Compound	Space group	Theory	Assured HSE06 hole DOS effective mass [m_0]	in-plane averaged m_h* at the HSE06 level [m_0]
WMoS₄	P6̄m2	HSE06 hybrid DFT	0.59	0.51